According to DFT-PBE, Hf2ZrTiO8 (R3m) has a calculated band gap of 1.9 eV.
At the HSE06@PBE level, ordered Ge0.5Si0.5O2 (C2) (uniaxial [100] strain of +2.4%, laterally clamped) shows a calculated band gap of 5.6 eV.
According to DFT-PBEsol, CoNi3Ge2Si2 (Pm) has a density of states within about 0.2 eV of the Fermi level of 0.284 states/eV per atom.
According to DFT-PBE, titanium orthosilicate (Cc) has a formation energy of -2.9 eV per atom.
At the PW91+U level, Ni3NCl3 (Pm-3m) shows a volume of 13 Å³ per atom.
According to SevenNet-l3i5 (machine-learned potential), CuZnTe2 (Pmc21) has a volume of 27 Å³ per atom.
At the DFT-PBEsol level, RuCuZn4 (P6/mmm) shows a density of states within about 0.2 eV of the Fermi level of 0.428 states/eV per atom.
According to PET-MAD-S 1.6 (machine-learned potential), YSc2InN4 (I4/mmm) ([100] axis strained uniaxially by +0.75%) (remark: without LO-TO splitting) has a highest zone-center phonon frequency of 536 cm⁻¹.